* rutile GeO2, (N_O–As_Ge) defect complex, charge state +1, total spin 1/2, point group approx. Cs: HSE06 integrated spin density summed over all As sites -0.01 electrons, integrated spin density summed over all Ge sites -0.01 electrons, integrated spin density summed over all N sites 0.89 electrons, integrated spin density summed over all O sites 0.13 electrons
* zinc-blende GaAs in F-43m, Au on Ga's site, charge +1, spin 3/2, about C3v symmetry: r2SCAN on HSE06 geometries (remark: the ground state is unsure) integrated spin density summed over all As sites 2.19 electrons, integrated spin density summed over all Au sites 0.42 electrons, integrated spin density summed over all Ga sites 0.38 electrons
* 4H-SiC in P63mc, (Ti_Si–As_Si) defect complex, polytype: 4H, defect charge: 0, total spin: 1/2, sites: hexagonal Si and quasi-cubic Si, approx. defect point group: Cs: PBEsol on HSE06 geometries integrated spin density summed over all As sites 0.03 electrons, integrated spin density summed over all C sites 0.17 electrons, integrated spin density summed over all Si sites 0.19 electrons, integrated spin density summed over all Ti sites 0.61 electrons